Calculated properties

* triclinic C18H20N4O6 in No. 2: r²SCAN+rVV10 average Bader charge of C 0.51 e, average Bader charge of H 0.18 e, average Bader charge of O -1.24 e, average Bader charge of N -1.35 e
* rhombohedral Cs5TlPb8 in No. 166: r2SCAN meta-GGA average Bader charge of Cs 0.70 e, average Bader charge of Tl -0.21 e, average Bader charge of Pb -0.41 e
* monoclinic Tl4SbBr7 in No. 12: r²SCAN+rVV10 average Bader charge of Tl 0.71 e, average Bader charge of Sb 1.41 e, average Bader charge of Br -0.61 e
* Sr2MgNi3Sn4 in P-4m2: r2SCAN meta-GGA average Bader charge of Sr 1.37 e, average Bader charge of Mg 1.48 e, average Bader charge of Ni -0.60 e, average Bader charge of Sn -0.60 e
* orthorhombic Y3Co2Zn9 in No. 71: r2SCAN meta-GGA average Bader charge of Y 1.65 e, average Bader charge of Co -0.34 e, average Bader charge of Zn -0.47 e
* orthorhombic BaSr7Cu2Co6O24 in No. 38: r²SCAN+U average Bader charge of Ba 1.58 e, average Bader charge of Sr 1.64 e, average Bader charge of Cu 1.38 e, average Bader charge of Co 1.75 e, average Bader charge of O -1.10 e
* orthorhombic RaBe2Si2O7 in No. 31: r2SCAN meta-GGA average Bader charge of Ra 1.71 e, average Bader charge of Be 1.76 e, average Bader charge of Si 3.32 e, average Bader charge of O -1.70 e
* trigonal RaAl2Si2O8 in No. 147: r2SCAN meta-GGA average Bader charge of Ra 1.74 e, average Bader charge of Al 2.58 e, average Bader charge of Si 3.34 e, average Bader charge of O -1.70 e
* cubic Ti6PdAu in No. 200: r2SCAN meta-GGA average Bader charge of Ti 0.81 e, average Bader charge of Pd -2.34 e, average Bader charge of Au -2.52 e
* cubic HfNbMoIr in No. 216: r2SCAN meta-GGA average Bader charge of Hf 1.52 e, average Bader charge of Nb 1.08 e, average Bader charge of Mo -0.52 e, average Bader charge of Ir -2.08 e
* Sr2Pa2O5Se2 in I4/mmm: r2SCAN meta-GGA average Bader charge of Sr 1.55 e, average Bader charge of Pa 2.89 e, average Bader charge of O -1.26 e, average Bader charge of Se -1.28 e
* tetragonal NH4InI4 in No. 88: r²SCAN+rVV10 average Bader charge of N -1.14 e, average Bader charge of H 0.48 e, average Bader charge of In 1.19 e, average Bader charge of I -0.49 e